LaZn5 (P6/mmm) was studied in GGA-PBEsol, where its density of states within about 0.2 eV of the Fermi energy equals 0.386 states/eV per atom.
Within GGA-PBE, Sc6HgAlC2 (P4/mmm) is found to have a density of states within about 0.2 eV of the Fermi energy of 0.708 states/eV per atom.